Calculated properties

formula; case; functional; effective coordination number of Ti; mean bond length of Ti [Å]; effective coordination number of Zn; mean bond length of Zn [Å]; effective coordination number of O; mean bond length of O [Å]
zb-ZnO:Ti with Ti on 4.17% of cation sites and compensating cation vacancies on 4.17%; cell and ions relaxed to zero stress, single Zn44Ti2O48 SQS cell; r2SCAN+rVV10; 3.8; 1.821; 4.0; 1.963; 3.8; 1.953